Mg<sub>6</sub>S<sub>5</sub> in C2/m | PBEsol | compression modulus 66 GPa